SrIn$_2$SnO$_6$ (#146), gallium substitutional on tin (Ga$_{\mathrm{Sn}}$), site fraction 1/4 / M05-2X / calculated E$_{LUMO}$ − E$_{HOMO}$: 3.287 eV / M$_{tot}$ per cell: 1 Bohr magnetons / max. atomic spin moment m$_s$: 0.278 Bohr magnetons
Ga$_2$B$_5$N$_6$P (#160) / r2SCAN+SOC (remark: doubtful: it includes the strain energy of another functional's geometry) / E$_f$: -0.5 eV/atom